hydrogen-decorated oxygen vacancy close to the a-Al2O3/bixbyite-In2O3(001) interface, 5.2 Å into the amorphous Al2O3 from interface 1 | HSE (remark: one site in one model; shallow levels aren't counted; the passivant doesn't stay bonded at the defect; includes a wider rearrangement of the stack) | stable charge across the gap of bixbyite In2O3: 3 e